N$_4$Nb$_2$TiZr (C2/m, No. 12) by GGA-PBE -> cell length a 10.40 angstrom, cell parameter along the b axis 3.127 angstrom, lattice constant c 5.419 angstrom, mass density 7.273 g/cm3, avg. NN distance r$_{NN}$ 2.170 angstrom, conventional-cell β 99.20 °
CdO$_2$Zn (Pmc2$_1$, No. 26) by GGA-PBEsol -> cell length a 3.380 angstrom, cell parameter along the b axis 5.990 angstrom, lattice constant c 5.491 angstrom, mass density 6.267 g/cm3, avg. NN distance r$_{NN}$ 2.025 angstrom, separation of the closest pair of atoms 1.961 angstrom
CSi3 (R3m) by GGA-PBEsol -> cell length a 3.300 angstrom, lattice constant c 18.03 angstrom
Mn3Si (Fm-3m), Ge substituting for Si, 12.5% Ge by GGA-PBEsol (remark: doubtful) -> cell length a 5.580 angstrom, average nearest-neighbor distance at the 8-coordinate dopant site 2.443 angstrom, atomic volume change ΔΩ/Ω$_0$ 0.770 %
ZrTi4N5 (Immm) by GGA-PBE -> cell length a 3.058 angstrom, cell parameter along the b axis 4.345 angstrom, lattice constant c 15.29 angstrom
CsCl-type AlPt by GGA-PBEsol -> cell length a 3.060 angstrom, mass density 12.87 g/cm3, avg. NN distance r$_{NN}$ 2.650 angstrom, separation of the closest pair of atoms 2.650 angstrom [lab value: AlPt (P213): density 12.8 g/cm³ (X-ray)]
Cd$_2$SeTe (R3m, No. 160) by GGA-PBE -> cell length a 4.535 angstrom, lattice constant c 22.20 angstrom
NbCoSn (I-4m2), Ni substituting for Co, under -1.5% of biaxial strain in the (001) plane, 1 in 8 by GGA-PBEsol -> cell length a 4.103 angstrom, lattice constant c 5.960 angstrom, average nearest-neighbor distance at the 8-coordinate dopant site 2.552 angstrom, atomic volume change ΔΩ/Ω$_0$ 0.178 %
Fe$_2$O$_4$Si spinel, substitutional Al impurity at the Si site, substitution level 1/4 by LDA -> cell length a 8.106 angstrom, average nearest-neighbor distance at the 4-coordinate dopant site 1.767 angstrom, atomic volume change ΔΩ/Ω$_0$ 0.960 %
SeSn$_3$Te$_2$ (P$\bar{3}$m1, No. 164), substitutional As impurity at the Se site, substitution level 1/4 by GGA-PBEsol -> cell length a 4.342 angstrom, lattice constant c 10.66 angstrom, average nearest-neighbor distance at the 6-coordinate dopant site 2.914 angstrom, atomic volume change ΔΩ/Ω$_0$ -1.008 %
GeMoSi$_3$Ta (P4mm, No. 99), substitutional Zn impurity at the Si site (next to 1 Ge, 4 Mo, 4 Si and 1 Ta), with 16.7% zinc by LDA -> cell length a 3.236 angstrom, lattice constant c 8.144 angstrom, average nearest-neighbor distance at the 10-coordinate dopant site 2.653 angstrom, atomic volume change ΔΩ/Ω$_0$ 1.139 %
PbSeSnTe (R3m, No. 160) by rVV10 -> cell length a 4.485 angstrom, lattice constant c 22.51 angstrom
lonsdaleite (C) (P63/mmc), As substituting for C, 1 in 48 by GGA-PBEsol -> cell length a 2.529 angstrom, lattice constant c 4.218 angstrom, average nearest-neighbor distance at the 4-coordinate dopant site 1.795 angstrom, atomic volume change ΔΩ/Ω$_0$ 3.849 %
BFe$_2$ (I4/mcm, No. 140), substitutional N impurity at the B site, substitution level 1/8 by GGA-PBEsol -> cell length a 4.956 angstrom, lattice constant c 4.224 angstrom, average nearest-neighbor distance at the 10-coordinate dopant site 2.141 angstrom, atomic volume change ΔΩ/Ω$_0$ 0.520 %
AlGe$_{12}$Si$_{11}$ (P3m1, No. 156) by GGA-PBE -> cell length a 7.951 angstrom, lattice constant c 9.777 angstrom
TaWMo (P3m1) by GGA-PBE -> cell length a 4.533 angstrom, lattice constant c 2.795 angstrom, mass density 15.38 g/cm3, avg. NN distance r$_{NN}$ 2.767 angstrom, separation of the closest pair of atoms 2.762 angstrom
Ni2SiO4 (Fd-3m) by GGA-PBE -> cell length a 8.137 angstrom [lab value: a = 8.02 Å (spinel, high-pressure phase)]
As$_2$GaIn (Cm, No. 8), substitutional Ge impurity at the Ga site (site 2 of 2), with 25% germanium by GGA-PBEsol -> cell length a 13.80 angstrom, cell parameter along the b axis 4.205 angstrom, lattice constant c 7.238 angstrom, average nearest-neighbor distance at the 4-coordinate dopant site 2.513 angstrom, atomic volume change ΔΩ/Ω$_0$ 1.565 %
6H-SZn by r²SCAN -> cell length a 3.809 angstrom, lattice constant c 18.68 angstrom [lab value: a = 3.82, c = 18.71 Å (6H)]
Ta3AlC2 (P63/mmc), Cd substituting for Al, 16.7% Cd by r²SCAN -> cell length a 3.099 angstrom, lattice constant c 19.31 angstrom, average nearest-neighbor distance at the 12-coordinate dopant site 3.015 angstrom, atomic volume change ΔΩ/Ω$_0$ 1.097 %
AlPd, (110) thin film, ca. 9 Å thick by GGA-PBEsol -> cell length a 3.044 angstrom, cell parameter along the b axis 4.305 angstrom, avg. NN distance r$_{NN}$ 2.573 angstrom, vertical height h between the lowest and highest atoms 6.513 angstrom
Pt2SSe2Te (Pm) by PBE+D3(BJ) -> cell length a 4.939 angstrom, cell parameter along the b axis 3.792 angstrom, lattice constant c 6.562 angstrom, conventional-cell β 90.76 °
TiNiSi2 (Pmm2), Zn substituting for Si (site 1 of 2), 1 in 16 by GGA-PBE -> cell length a 3.798 angstrom, cell parameter along the b axis 3.826 angstrom, lattice constant c 3.555 angstrom, average nearest-neighbor distance at the 12-coordinate dopant site 2.656 angstrom, atomic volume change ΔΩ/Ω$_0$ 0.464 %
Bi$_2$OS$_2$, substitutional Zn impurity at the Bi site (4-fold site) in a sheet, substitution level 1/8 by GGA-PBEsol -> cell length a 3.876 angstrom, vertical height h between the lowest and highest atoms 11.39 angstrom, average nearest-neighbor distance at the 4-coordinate dopant site 2.075 angstrom, ΔA$_{atom}$/A$_{atom}$ -1.996 %